First-principles data

- clean NiAl(110) surface, ordered monolayer of the carboxylic acid C13H23F3O2 (R-COOH → RCOO* + ½ H2, R = 12,12,12-trifluorododecyl), areal density 3.46 nm⁻², 2-molecule supercell: r2SCAN+rVV10 on rev-vdW-DF2 geometries (remark: not checked against measurements) monolayer formation energy per molecule from the uncoated substrate and the vapor (negative values favorable) -2.48 eV, substrate work function before coating 4.86 eV